Calculations on a neutral vacant Se site (VSe) (site 4 of 4) in ordered Ta₀.₇₅Nb₀.₂₅Se₂ (P6̄m2, No. 187) (36-atom supercell, referenced to the pure elements) with PBE+D3(BJ) yield a defect formation energy of 2.85 eV.
With MACE-MPA-0 (machine-learned potential), we obtain for a neutral vacant Fe site (VFe) in iron tribromide (FeBr₃) (R3̄, No. 148) (-2.4% biaxial (0001) strain, 32-atom supercell, Fe-rich conditions) (remark: doubtful: it includes the strain energy of another functional's geometry) a defect formation energy of 2.07 eV.
Calculations on neutral Al on the Ga site (AlGa) (site 2 of 2) in Al1 As3 Ga2 (P3m1, No. 156) (24-atom supercell, referenced to the pure elements) with SCAN (remark: doubtful: it includes the strain energy of another functional's geometry) yield a defect formation energy of -0.45 eV.
With r2SCAN+D3(BJ)-ATM, we obtain for a neutral vacant S site (VS) (site 2 of 2) in ordered ZnSe₀.₅S₀.₅ (P3m1, No. 156) (32-atom supercell, referenced to the pure elements) (remark: doubtful: it includes the strain energy of another functional's geometry) a defect formation energy of 4.34 eV.
Calculations on a neutral vacant Al site (VAl) (site 1 of 3) in ordered Ga₀.₅Al₀.₅N (Cm, No. 8) (36-atom supercell, referenced to the pure elements) with PBE+D3(BJ) (remark: doubtful: it includes the strain energy of another functional's geometry) yield a defect formation energy of 9.29 eV.
Calculations on a neutral vacant Cd site (VCd) in ordered Cd₀.₅Zn₀.₅O (P3m1, No. 156) (36-atom supercell, referenced to the pure elements) with DFT-PBEsol yield a defect formation energy of 4.65 eV.
Calculations on a neutral N vacancy (next to 3 Ti and 3 Zr) in HfZrTiN3 (P3m1) (24-atom cell, from the pure elements) with DFT (r2SCAN) yield a defect formation energy of 3.38 eV.
Calculations on a neutral vacant Ga site (VGa) (site 1 of 2) in Ga2 Ge2 Sc1 Zr1 (Amm2, No. 38) (36-atom supercell, referenced to the pure elements) with PET-OMat-S (machine-learned potential) yield a defect formation energy of 0.83 eV.
With SevenNet-0 (machine-learned potential), we obtain for a neutral interstitial O atom (Oᵢ) in tantalum(III) nitride (TaN) (P3̄m1, No. 164) (36-atom host supercell, N-rich regime) a defect formation energy of 0.42 eV.
Calculations on a neutral interstitial O atom (Oᵢ) in rock-salt barium monoselenide (Fm3̄m, No. 225) (32-atom host supercell, Ba-rich regime) with PW91 (remark: doubtful: it includes the strain energy of another functional's geometry) yield a defect formation energy of -1.00 eV.
Calculations on a neutral Zr vacancy in ZrAl3 (C2/m) (32-atom cell, Al-rich) with PET-OMAD-S (machine-learned potential) yield a defect formation energy of 0.71 eV.
With PET-OMat-S (machine-learned potential), we obtain for a neutral N interstitial in alpha-MnTe (P63/mmc) (36-atom cell, Mn-rich) (remark: doubtful: it relaxed to a cell whose proportions differ from the given one's by over 8%) a defect formation energy of 1.84 eV.
With DFT-PBEsol, we obtain for a neutral vacant Ga site (VGa) in Al1 As3 Ga1 In1 (Imm2, No. 44) (30-atom supercell, referenced to the pure elements) a defect formation energy of 3.45 eV.
Calculations on a neutral N vacancy (site 2 of 3) in HfTi4N5 (R-3m) (40-atom cell, from the pure elements) with DFT (r2SCAN) yield a defect formation energy of 3.12 eV.
With DFT-PBE, we obtain for a neutral vacant Cd site (VCd) in cadmium monoxide (CdO) (Imm2, No. 44) (-1% biaxial (110) strain, 32-atom supercell, O-rich conditions) (remark: doubtful: it includes the strain energy of another functional's geometry) a defect formation energy of 3.13 eV.
Calculations on neutral Sc on the In site (ScIn) in ordered Sc₀.₇₅In₀.₂₅N (I4/mmm, No. 139) (32-atom supercell, referenced to the pure elements) with MACE-MPA-0+D3(BJ) (machine-learned potential) yield a defect formation energy of -4.73 eV.
Calculations on a neutral As vacancy (site 1 of 3) in In5GaAs3Sb3 (Pm) (24-atom cell, from the pure elements) with DFT-PBEsol yield a defect formation energy of 1.95 eV.
Calculations on a neutral vacant Se site (VSe) in milotaite (PdSbSe) (24-atom supercell, referenced to the pure elements) with DFT (r2SCAN) (remark: doubtful: it includes the strain energy of another functional's geometry) yield a defect formation energy of 1.64 eV.
Calculations on neutral Ti on the Zr site (TiZr) in ordered Hf₀.₂₅Zr₀.₅Ti₀.₂₅O₂ (P4̄2m, No. 111) (24-atom supercell, referenced to the pure elements) with DFT-PBE yield a defect formation energy of 1.83 eV.
With PBEsol+D3, we obtain for a neutral vacant O site (VO) in wurtzite magnesium monoxide (P6₃mc, No. 186) (36-atom host supercell, Mg-rich regime) (remark: doubtful: it includes the strain energy of another functional's geometry) a defect formation energy of 0.85 eV.
Calculations on neutral W on the Se site (WSe) (site 2 of 2) in S4 Se2 W3 (Cm, No. 8) (27-atom supercell, referenced to the pure elements) with DFT-PBE (remark: doubtful: it includes the strain energy of another functional's geometry) yield a defect formation energy of 5.65 eV.
Calculations on a neutral vacant Te site (VTe) in zirconium(IV) telluride (ZrTe₂) (P3̄m1, No. 164) (27-atom host supercell, Zr-rich regime) with PBE+D3(BJ) yield a defect formation energy of 1.53 eV.
Calculations on a neutral Sr vacancy in SrPtSi (P213) (24-atom cell, from the pure elements) with PET-OMAD-S (machine-learned potential) yield a defect formation energy of 3.00 eV.
Calculations on a neutral Al-on-P antisite (site 2 of 2) in Al6P2AsSb3 (Pmm2) (24-atom cell, from the pure elements) with DFT-PBE (remark: doubtful: it includes the strain energy of another functional's geometry) yield a defect formation energy of 3.53 eV.
With MACE-MPA-0 (machine-learned potential), we obtain for a neutral vacant Zn site (VZn) in indium gallium zinc oxide (InGaZnO₄) (R3m, No. 160) (28-atom supercell, referenced to the pure elements) a defect formation energy of 5.53 eV.
With DFT-PBE, we obtain for a neutral vacant O site (VO) (next to 4 Cr) in a sheet of Al1 Cl4 Cr3 O4 (24-atom supercell, referenced to the pure elements) (remark: doubtful: it includes the strain energy of another functional's geometry) a defect formation energy of 4.59 eV.
With DFT-PBE, we obtain for a neutral interstitial Li atom (Liᵢ) in Cd1 S6 Zn5 (P3m1, No. 156) (36-atom supercell, referenced to the pure elements) a defect formation energy of 0.59 eV.
With DFT-PBEsol, we obtain for neutral interstitial Pd (Pdᵢ) in face-centered cubic palladium (27-atom supercell, referenced to the pure elements) a defect formation energy of 6.63 eV.
Calculations on a neutral vacant Pd site (VPd) in orthorhombic palladium diselenide (24-atom host supercell, Se-rich regime) with DFT (r2SCAN) (remark: doubtful: it includes the strain energy of another functional's geometry) yield a defect formation energy of 0.08 eV.
With MACE-MPA-0 (machine-learned potential), we obtain for a neutral vacant O site (VO) (next to 2 Hf and 1 Ti) in ordered Hf₀.₅Zr₀.₂₅Ti₀.₂₅O₂ (Pm, No. 6) (24-atom supercell, referenced to the pure elements) a defect formation energy of 4.64 eV.
With r2SCAN+D4, we obtain for a neutral interstitial Li atom (Liᵢ) in Hg1 Na2 O2 (I4/mmm, No. 139) (25-atom supercell, referenced to the pure elements) (remark: doubtful: it includes the strain energy of another functional's geometry) a defect formation energy of -0.56 eV.
Calculations on a neutral vacant Ge site (VGe) (site 3 of 3) in ordered Si₀.₁₂₅Ge₀.₈₇₅ (R3m, No. 160) (+1.6% biaxial (111) strain, 32-atom supercell, Si-rich conditions) with DFT-PBE (remark: doubtful: it includes the strain energy of another functional's geometry) yield a defect formation energy of 2.76 eV.